Calculated properties

SnHfS₃O (space group #8) (ε_[010] = +2.4%, uniaxial) was studied in r2SCAN meta-GGA, where its electron band mass equals 0.42 m_e.
ordered Sn₀.₁₂₅Si₀.₈₇₅C (space group #156) was studied in DFT (PBEsol), where its electron band mass equals 0.38 m_e.
Cs2PbCdCl6 (space group P4/mmm) was studied in DFT (PBE), where its electron band mass equals 0.38 m_e.
Within r2SCAN meta-GGA, Ga₂AlInO₆ (space group #8) is found to have an electron band mass of 0.28 m_e.
Within rev-vdW-DF2, hexagonal boron nitride (+1.5% (0001) biaxial strain) is found to have an electron band mass of 0.52 m_e.
Al₂Y₃BN₆ (space group #156) was studied in rSCAN, where its electron band mass equals 0.27 m_e.
Fe₃InO₆ (space group #146) was studied in PBE+U (remark: doubtful), where its electron band mass equals 3.43 m_e.
Within RPBE, SiC (space group P3m1) (+3% uniaxial strain along [0001]) is found to have an electron band mass of 0.36 m_e. In experiments on unstrained SiC (phase not stated), the electron mass is 0.6 m_e (mean value).
MoWSTe₃ (space group #156) (ε_[11-20] = +2%, uniaxial) was studied in rev-vdW-DF2, where its electron band mass equals 0.57 m_e.
Within DFT-LDA, GaBN₂ (space group #187) is found to have an electron band mass of 0.68 m_e.
Tl2CdSe2O6 (space group R-3m) was studied in r2SCAN meta-GGA (remark: doubtful), where its electron band mass equals 0.76 m_e.
YKS₂ (space group #166) was studied in r2SCAN meta-GGA, where its electron band mass equals 0.57 m_e.